Computed values

Formula	System	Theory	Remark	Result
otherwise clean Si(111)-2×2 with adatoms	reaction H* + H* → H2(g) (recombinative desorption) at an adatom and the nearest rest atom (Ge-H and Ge-H), 1.54 nm² cell	RPBE//r2SCAN+rVV10	r2SCAN+rVV10 missed its lab check on barriers; its electronic state is in doubt	activation energy Ea 1.81 eV; reverse barrier height with respect to the products in their adsorbed state 0.81 eV
clean Pt(111) surface	reaction HfCp2Me2 → C12H15Hf* + H* (by C-H scission; HfCp2Me2 = bis(cyclopentadienyl)dimethylhafnium), 1.07 nm² cell	optB88-vdW//r2SCAN+rVV10	r2SCAN+rVV10 missed its lab check on barriers; a lower, reacted state exists; its electronic state is in doubt	surface reaction barrier starting from the adsorbed state 0.43 eV
GaAs(110), with one OH on each top Ga and one H on each top As	reaction O-H* + HfCl4 → O-HfCl3* + HCl (first ligand exchange), 1.35 nm² cell	r2SCAN+rVV10	this method missed its lab check on barriers	barrier height referenced to the adsorbed state 0.60 eV; relative energy of the transition state (zero = separated reactants) -1.14 eV; reverse barrier height with respect to the products in their adsorbed state 0.03 eV; overall energy barrier including desorption (largest rise from any state to a later one) 0.78 eV
W(110) with a terrace Br coverage of 0.9 nm⁻²	etch step *W + *Br → WBr(g) (the W is an adatom, and takes Br from the terrace), 1.13 nm² cell	RPBE//r2SCAN+rVV10	not checked against measurements; a higher saddle may lie on the way	energy barrier 0.39 eV; energy barrier of the back reaction from the adsorbed products 0.18 eV
silicon (100)-(2×1) with a single fluorine on each dimer atom	etch step (*Si)SiF3 + HF(g) → *SiH + SiF4(g) (HF breaking the last Si-Si back bond; once the site has reacted with 2 F2), 1.18 nm² cell	ωB97M-V//r2SCAN+rVV10	r2SCAN+rVV10 missed its lab check on barriers	E(TS) − E(adsorbed state) 1.68 eV; apparent activation barrier relative to the separated reactants 1.41 eV; energy barrier of the back reaction from the adsorbed products 3.29 eV; overall barrier including desorption (largest rise from any state to a later one) 1.68 eV
α-cristobalite SiO2(101) with single silanols (one OH per surface Si) at 4.9 per nm²	reaction O-HfCl3* + H2Se → O-HfCl2(SeH)* + HCl (co-reactant's ligand exchange; following O-H* + HfCl4 → O-HfCl3* + HCl; the grafted Hf is bonded to one O and one OH of the surface), 1.63 nm² cell	rev-vdW-DF2//r2SCAN+rVV10	r2SCAN+rVV10 missed its lab check on barriers; a lower path may exist	barrier height referenced to the adsorbed state 0.87 eV; relative energy of the transition state (zero = separated reactants) 0.43 eV; reverse barrier height with respect to the products in their adsorbed state 0.16 eV; overall energy barrier including desorption (largest rise from any state to a later one) 1.03 eV
pristine (100) surface of TiN	reaction Ru(dmbd)(CO)3 → Ru(CO)3* + dmbd* (Ru(dmbd)(CO)3 = tricarbonyl(2,3-dimethylbutadiene)ruthenium) at a full inhibitor layer of aniline (bound by aniline → C6H6N* + ½ H2; 4.5 per nm²), 1.78 nm² cell	rev-vdW-DF2//r2SCAN+rVV10	not checked against measurements; from a constrained structure, not a true saddle; its electronic state is in doubt; the inhibitors move aside, over an unknown barrier	surface reaction barrier starting from the adsorbed state 6.23 eV
H-covered 4H-SiC(0001) with bilayer steps	reaction SiH2Cl2(g) + H* → SiH2Cl* + HCl(g) (exchange with a surface group; the two bonds swap partners) at a surface C atom at a step's edge, 2.62 nm² cell	RPBE//r2SCAN+rVV10	not checked against measurements	barrier height referenced to the adsorbed state 3.32 eV; relative energy of the transition state (zero = separated reactants) 3.49 eV; reverse barrier height with respect to the products in their adsorbed state 1.71 eV; overall energy barrier including desorption (largest rise from any state to a later one) 3.49 eV
bare Ru(10-10)	reaction BuSH → C4H9S* + H* (by C-H scission; BuSH = butanethiol), 0.92 nm² cell	RPBE//r2SCAN+rVV10	r2SCAN+rVV10 missed its lab check on barriers; its electronic state is in doubt; r2SCAN+rVV10's magnetism here may be an artefact	surface reaction barrier starting from the adsorbed state 0.77 eV; ΔETS (vs. separated reactants) 0.10 eV
otherwise pristine Si(001)-2×1 surface except for one P atom located just underneath the site	reaction SiH2* → SiH* + H* (decomposition of an adsorbed fragment; the group's H moves to a surface Si atom that is two bonds from its site) bridging the two atoms of one dimer (Si and Si), 2.36 nm² cell	rev-vdW-DF2//r2SCAN+rVV10	r2SCAN+rVV10 missed its lab check on barriers	activation energy Ea 0.61 eV; energy barrier of the reverse step 0.81 eV
Nb(110) with a terrace F coverage of 0.8 nm⁻²	etch step *NbOF + *F → NbOF2(g) (the Nb is an adatom, and takes F from the terrace), 1.23 nm² cell	RPBE//r2SCAN+rVV10	not checked against measurements; a higher saddle may lie on the way	energy barrier 0.62 eV; energy barrier of the back reaction from the adsorbed products 0.10 eV
GaN (11-20) surface, otherwise clean	reaction NH3(g) + H* → NH2* + H2(g) (exchange with a surface group; the molecule's H atom bonds to the surface group's H atom, and the rest of the molecule stays on the surface) at a surface Ga atom, 1.14 nm² cell	r2SCAN+rVV10	not checked against measurements; a higher saddle may lie on the way; the barrier may be largely the molecule's release from another site; the saddle covers only a later part of the step	barrier height referenced to the adsorbed state 1.72 eV; relative energy of the transition state (zero = separated reactants) -0.21 eV; reverse barrier height with respect to the products in their adsorbed state 0.04 eV; overall energy barrier including desorption (largest rise from any state to a later one) 1.76 eV
β-ZrF4 (100) surface	ligand transfer F* + AlCl(CH3)2 → Cl* + AlF(CH3)2, which hands Cl to a top Zr atom (originally bonded to 6 F; already with 1 Cl in place of as many F), 1.54 nm² cell	HSE06-D3(BJ)//r2SCAN+rVV10	r2SCAN+rVV10 missed its lab check on barriers; a higher saddle may lie on the way; a lower path may exist	E(TS) − E(adsorbed state) 0.64 eV; apparent activation barrier relative to the separated reactants -1.06 eV; energy barrier of the back reaction from the adsorbed products 0.54 eV; overall barrier including desorption (largest rise from any state to a later one) 2.12 eV
clean Mo(110) surface	reaction Mo(CO)6 → Mo(CO)5* + CO*, 1.12 nm² cell	rev-vdW-DF2//r2SCAN+rVV10	r2SCAN+rVV10 missed its lab check on barriers; a higher saddle may lie on the way; the adsorbed molecule has a nearly broken bond	surface reaction barrier starting from the adsorbed state 0.15 eV
exposed (100) plane of delta-phase ZnCl2	ligand transfer Cl* + HCOOH → HCOO* + HCl, which hands HCOO to a top Zn atom (originally bonded to 4 Cl), 1.82 nm² cell	r2SCAN+rVV10	this method missed its lab check on barriers; a lower path may exist	E(TS) − E(adsorbed state) 1.09 eV; apparent activation barrier relative to the separated reactants 0.59 eV; energy barrier of the back reaction from the adsorbed products 0.66 eV; overall barrier including desorption (largest rise from any state to a later one) 1.09 eV
m-HfO2(-111) surface with mixed hydroxylation, 2.3 bridging and 2.3 terminal OH per nm²	reaction O-H* + O-Hf(C5H5)(NMe2)2* → (O)2Hf(C5H5)(NMe2)* + HNMe2 (later ligand exchange; following O-H* + HfCp(NMe2)3 → O-Hf(C5H5)(NMe2)2* + HNMe2; the grafted Hf is bonded to two O of the surface), 1.31 nm² cell	RPBE//r2SCAN+rVV10	r2SCAN+rVV10 missed its lab check on barriers; a higher saddle may lie on the way	activation energy Ea 0.36 eV; reverse barrier height with respect to the products in their adsorbed state 0.54 eV; overall energy barrier including desorption (largest rise from any state to a later one) 0.36 eV
amorphous Al2O3 with 7.2 OH per nm²	reaction O-H* + AlMe2(OiPr) → O-AlMe2* + iPrOH (AlMe2(OiPr) = isopropoxodimethylaluminium), 1.11 nm² cell	HSE06-D3(BJ)//r2SCAN+rVV10	r2SCAN+rVV10 missed its lab check on barriers; an unconfirmed saddle; includes a surface proton's move; one patch of a glass that a learned potential made; the slab has a lower form	surface reaction barrier starting from the adsorbed state 0.25 eV
sp²-hybridized amorphous BN	reaction B-N + NH3 → B-NH2 + H-N of one molecule with one B-N bond, at one 1.5 Å bond picked as typical, with the attacked B bonded to 3 N, and the leaving N to 3 B at angles of 114° and 115° to the bond	rev-vdW-DF2 on r2SCAN+rVV10 geometries	barely checked against measurements; the glass is a bond-switching model; other bonds change too; probably about 0.2 eV too low, to judge by coupled cluster on molecules; the highest of 2 saddles; includes the molecule's move from another atom, where it may react more easily	barrier to reaction from the molecule's energetically most favourable state beside the bond 1.89 eV
α-AlF3(01-12) at its sixfold site	ligand transfer F* + SiCl4 → Cl* + SiFCl3, which hands Cl to a top Al atom (originally bonded to 6 F; already with 2 Cl in place of as many F), 1.92 nm² cell	ωB97M-V//r2SCAN+rVV10	r2SCAN+rVV10 missed its lab check on barriers; the products lie above the transition state; the saddle covers only part of the step	E(TS) − E(adsorbed state) 0.72 eV; apparent activation barrier relative to the separated reactants 0.05 eV
clean Si0.25Ge0.75(001)-2×1	reaction Si2H6(g) → Si2H5* + H* (dissociative adsorption) at the two atoms of one dimer (bare Si and bare Si), 2.51 nm² cell	HSE06-D3(BJ)//r2SCAN+rVV10	r2SCAN+rVV10 missed its lab check on barriers; one random arrangement of the alloy	barrier height referenced to the adsorbed state 0.18 eV; relative energy of the transition state (zero = separated reactants) -0.51 eV; energy barrier of the reverse step 2.12 eV; overall activation energy, largest rise from any state to a later one 0.18 eV
H-covered GaN(0001), with one In atom in the nearest like top site that isn't bonded to the site	reaction H* + H* → H2(g) (recombinative desorption) at two neighbouring top atoms (Ga-H and Ga-H), H on three top atoms in four, 1.05 nm² cell	RPBE//r2SCAN+rVV10	r2SCAN+rVV10 missed its lab check on barriers	activation energy Ea 2.33 eV
InGaZnO4 glass	reaction Ga-O + H2 → Ga-H + H-O of one molecule with one Ga-O bond, at the bond with the lowest transition state found	PBE0-D3(BJ) on r2SCAN+rVV10 geometries	barely checked against measurements; a learned potential made the glass; probably about 0.2 eV too low, to judge by coupled cluster on molecules; the search is unsure in glasses with a metal; reducing the cations instead may be far more favourable; the attacked bond doesn't fully break; includes the molecule's move from another atom, where it may react more easily	barrier to reaction from the molecule's energetically most favourable state beside the bond 0.13 eV
(0001)-oriented AlN whose top aluminum layer is 75% NH2-capped and 25% NH3-capped	etch step *Al + *NH2 + HF(g) → *Al-F + NH3(g) (HF turning NH2 into NH3), 1.00 nm² cell	HSE06-D3(BJ)//r2SCAN+rVV10	not checked against measurements; a higher saddle may lie on the way; the polar slab has an unscreened field; the saddle covers only a later part of the step	activation energy Ea referenced to the path's starting point 1.62 eV; transition state energy ETS referenced to the free reactants 0.79 eV
bare tetragonal W2N(001), of the β-Mo2N type	reaction H2 → H* + H* (with one H going to the surface's N), 1.46 nm² cell	optB88-vdW//r2SCAN+rVV10	r2SCAN+rVV10 missed its lab check on barriers; its electronic state is in doubt; the adsorbed molecule has a nearly broken bond; the slab has a lower form	surface reaction barrier starting from the adsorbed state 1.32 eV
otherwise chlorine-covered germanium (001)-(2×1) surface	reaction Si3H8(g) → Si2H5* + SiH3* (dissociative adsorption) at the two atoms of one dimer (bare Ge and bare Ge), 2.56 nm² cell	HSE06-D3(BJ)//r2SCAN+rVV10	r2SCAN+rVV10 missed its lab check on barriers; one fragment hasn't reached its own site	barrier height referenced to the adsorbed state 0.25 eV; relative energy of the transition state (zero = separated reactants) -0.83 eV; overall activation energy, largest rise from any state to a later one 0.25 eV
clean Cu(111) surface	reaction iPrOH → OiPr* + H* (by O-H scission; iPrOH = isopropanol), 0.88 nm² cell	optB88-vdW//r2SCAN+rVV10	r2SCAN+rVV10 missed its lab check on barriers	surface reaction barrier starting from the adsorbed state 1.15 eV; ΔETS (vs. separated reactants) 0.55 eV
amorphous Si3N4 with 4.3 NH2 and 4.3 NH per nm²	reaction C5HF6O2* + H2 → Hhfac + H* at a full inhibitor layer of hexafluoroacetylacetone (enol) (bound by Hhfac + NH2* → C5HO2F6* + NH3; 1.7 per nm²), 1.16 nm² cell	optB88-vdW//r2SCAN+rVV10	r2SCAN+rVV10 missed its lab check on layers' densities and losses; its edge-sharing tetrahedra may be unusually reactive; one patch of a glass that a learned potential made; the slab has a lower form	surface reaction barrier starting from the adsorbed state 2.02 eV; ΔETS (vs. separated reactants) 1.93 eV; E(adsorbed products) − E(separated reactants) 0.53 eV; ΔE_rxn (separated reactants → separated products) 1.41 eV; product desorption energy 0.88 eV
organosilica glass (SiCOH) with equimolar CH3 and Si (model composition Si22C22O33H66)	reaction Si-O + HCl → Si-Cl + H-O of one molecule with one Si-O bond, at the bond with the lowest transition state found	PBE0-D3(BJ) on r2SCAN+rVV10 geometries	barely checked against measurements; the glass is a bond-switching model; probably about 0.2 eV too low, to judge by coupled cluster on molecules	barrier to reaction from the molecule's energetically most favourable state beside the bond 1.30 eV
amorphous MoO3 with 4.1 × 10¹⁴ OH/cm² (model of Mo native oxide)	reaction O-H* + Ru(tmm)(CO)3 → O-Ru(CO)3(tmm·H)* (Ru(tmm)(CO)3 = tricarbonyl(trimethylenemethane)ruthenium) at a full inhibitor layer of (dimethylamino)trimethylsilane (bound by SiMe3(NMe2) + H* → SiC3H9* + C2H7N; 2.7 per nm²), less one molecule per cell,, 1.46 nm² cell	HSE06-D3(BJ)//r2SCAN+rVV10	not checked against measurements; a structure isn't fully relaxed; from a constrained structure, not a true saddle; one patch of a glass that a learned potential made	surface reaction barrier starting from the adsorbed state 0.84 eV
uncovered monoclinic WO3 (001)	etch step CH3Cl(g) → CH3 (on 1 O) + Cl (on 1 W) (CH3Cl breaking its C-Cl bond), 1.08 nm² cell	rev-vdW-DF2//r2SCAN+rVV10	not checked against measurements	E(TS) − E(adsorbed state) 1.66 eV; apparent activation barrier relative to the separated reactants 1.08 eV; Eb,rev 1.32 eV; overall energy barrier (largest energy rise from any state to any later state) 1.66 eV
InP(110) surface without adsorbates	reaction Al (adatom) + In (top layer) → Al (top layer) + In (adatom) (an adatom's exchange into the top layer), 1.47 nm² cell	HSE06-D3(BJ)//r2SCAN+rVV10	not checked against measurements	activation energy Ea 0.83 eV; backward barrier from an intermediate 1.77 eV
hydroxylated m-ZrO2(-111) with 4.5 bridging OH groups per nm²	reaction O-H* + O-Zr(C5H5)(NMe2)2* → (O)2Zr(C5H5)(NMe2)* + HNMe2 (later ligand exchange; following O-H* + ZrCp(NMe2)3 → O-Zr(C5H5)(NMe2)2* + HNMe2; the grafted Zr is bonded to two O of the surface), 1.33 nm² cell	rev-vdW-DF2//r2SCAN+rVV10	r2SCAN+rVV10 missed its lab check on barriers; a higher saddle may lie on the way; may be largely strain	activation energy Ea 0.69 eV; reverse barrier height with respect to the products in their adsorbed state 0.66 eV